Calculations on BaCdO2 (R-3m, no. 166) with PET-OMAD-S (machine-learned potential) yield a lowest optical phonon frequency at Γ (imaginary shown as negative) of 78.66 1/cm.

Calculations on Sr4SbBr5 (C2/m, no. 12) with r2SCAN meta-GGA yield a conduction-band effective mass of 0.47 m_e.

With PET-OMat-S (machine-learned potential), we obtain for Cd5ZnSe4Te2 (P3m1, no. 156) a K_0 of 41 GPa.

Calculations on In2Ga2AlAs5 (I-4m2, no. 119) with HISS yield a mean atomic volume of 24.5 Å³/atom.

Calculations on YSF (Pnma, no. 62) (-2% biaxial strain parallel to (001)) with r2SCAN+D3(BJ) (remark: without LO-TO splitting) yield a top zone-centre optical mode of 480 1/cm.

Calculations on KTaO3 (Cmmm, no. 65) with HSE03 yield a calculated band-gap energy of 3.40 eV. Measurements on KTaO3 (perovskite, cubic, Pm-3m) find a band gap of 3.65 eV (77 K, second of two analyses, Faraday effect).

Calculations on CuInTe2 (Pmn21, no. 31) with HSE06 hybrid DFT yield a calculated band-gap energy of 0.30 eV. In experiments on CuInTe2 (I-42d), the band gap is 0.96 eV (approximate).

With DFT (PBEsol), we obtain for NaC2O2 (C2/m, no. 12) (remark: without LO-TO splitting) a top zone-centre optical mode of 1818 1/cm.

Calculations on CsCaAs (P4/nmm, no. 129) with mBEEF yield a ΔH_f of -0.98 eV atom⁻¹.

Calculations on SrMg2P2 (P-3m1, no. 164) with PBEsol+D3(BJ) yield a calculated band-gap energy of 1.37 eV.

With DFT (PBEsol), we obtain for TiMnSb (P4/nmm, no. 129) (remark: without LO-TO splitting) a top zone-centre optical mode of 309 1/cm.

With rSCAN, we obtain for B1 ScSe a ΔH_f of -1.82 eV atom⁻¹.

With PET-MAD-S 1.6 (machine-learned potential), we obtain for BaHfSe3 (P-1) a K_0 of 31 GPa.

With PET-OMat-S (machine-learned potential), we obtain for HfZrIn (P4/nmm, no. 129) (-1.2% biaxial strain parallel to (110)) a lowest optical phonon frequency at Γ (imaginary shown as negative) of 62.11 1/cm.

With r2SCAN meta-GGA, we obtain for LaCuO2 (Pmma) a conduction-band effective mass of 0.64 m_e.

With MACE-MPA-0 (machine-learned potential), we obtain for LiZn2AlO4 (I-42m, no. 121) a K_0 of 114 GPa.

With MACE-MPA-0 (machine-learned potential), we obtain for MgCdInBi (Pmmm) (-1.6% uniaxial strain along [001]) (remark: doubtful: it relaxed to a cell whose proportions differ from the given one's by over 8%) a strain energy E_s of 0.406 meV/atom and a uniaxial stress σ (positive in tension) of -0.296 GPa.

Calculations on Mg2Zn2SnGeO8 (C2/m, no. 12) with WC yield a ΔH_f of -2.01 eV atom⁻¹.

Calculations on Sb4GaNAs4 (I-4) with r2SCAN+rVV10 yield a calculated band-gap energy of 0.00 eV.

With PBEsol+DMFT, we obtain for Zr2RuSi2 (Immm, no. 71) a largest lasting magnetic moment of any d shell in the paramagnetic regime of 0.069 μB, a largest instantaneous d-electron local moment of 1.476 μB and a m*/m_band of 1.046.

Calculations on BeZnS2 (Pmn21, no. 31) with r2SCAN meta-GGA yield a ΔH_f of -1.08 eV atom⁻¹.

Calculations on In4AsP3 (Pm-3m, no. 221) (-2% uniaxial strain parallel to [110]) with OFR2 yield a mean atomic volume of 20.9 Å³/atom.

With DFT (PBEsol), we obtain for NiZnAl (Imma, no. 74) a ΔH_f of -0.32 eV atom⁻¹.

With PET-OMat-S (machine-learned potential), we obtain for LaCoZn (P-6m2) (remark: doubtful: the cell is unstable against strain in DFT) a single-crystal elastic constant C11 of 86.84 GPa, a single-crystal elastic constant C12 of 97.32 GPa, a single-crystal elastic constant C13 of 52.66 GPa, a single-crystal elastic constant C33 of 89.98 GPa and a single-crystal elastic constant C44 of 20.54 GPa.